We ran r2SCAN+U on CaCo$_3$V$_4$O$_{12}$ (No. 1) and found that its field gradient Vzz (Ca) is -0.72 ×10²¹ V/m², its field gradient's asymmetry (Ca) is 0.38, its quadrupole coupling size (Ca) is 0.714 MHz and its highest NQR line (Ca) is 0.151 MHz.
We ran DFT-r2SCAN on Zn2NF (I-42d) and found that its gap slope with pressure is 1.1 meV/GPa, its theoretical gap slope with log volume is -0.10 eV, its theoretical least direct gap slope with log volume is 0.56 eV and its hydrostatic bulk modulus is 91.9 GPa.
We ran r2SCAN+rVV10 on Ba2PtS3 (Immm) and found that its net spin moment (with spin-orbit coupling) is 0.00 μB per formula unit.
When La$_3$CuAg$_3$ (No. 44) is calculated with DFT-r2SCAN, the electrons per atom (filled shells, La 5d) is 2.3, the band centre from the Fermi level (filled shells, La 5d) is -1.65 eV, the electrons per atom (filled shells, La 4f) is 0.1, the band centre from the Fermi level (filled shells, La 4f) is -1.63 eV, the electrons per atom (filled shells, Cu 3d) is 9.7 and the band centre from the Fermi level (filled shells, Cu 3d) is -2.97 eV.
When CaScHfIr2 (I-4m2) is calculated with DFT-r2SCAN, the nearest neighbours (Ir–Ir) is 2.57 Å, the nearest neighbours (Hf–Ir) is 2.68 Å, the nearest neighbours (Sc–Ir) is 2.68 Å and the nearest neighbours (Ca–Ir) is 3.35 Å.
When Ni$_3$Pt$_{13}$ (No. 38) is calculated with DFT-r2SCAN, the magnetisation is 0.34 T and the spin polarisation at Fermi level is -41 %.
We ran DFT-r2SCAN on Ra2ZrTiO6 (Fm-3m) and found that its energy above hull is 9 meV/atom, its cohesive energy is 6.43 eV/atom, its density is 8.02 g/cm³ and its formation energy with spin-orbit coupling is -3.395 eV/atom.
When CuMnInSe$_3$ (No. 8) is calculated with r2SCAN+rVV10, the electron density of states mass is 0.16 m_e, the effective density of conduction states at 300 K is 1.5e+18 per cm³, the distance to the next conduction band of its spin is 0.88 eV, the hole mass is 0.92 m_e, the hole density of states mass is 3.2 m_e and the effective density of valence states at 300 K is 1.4e+20 per cm³.